Q: What does DFT (PBEsol) give for Cd3Zn2S3TeSe [P1]?
A: The energy relative to the composition-weighted average of Cd3Zn2S3Se2 and Cd3Zn2S3Te2 in their Cm forms is 2.661 meV/atom.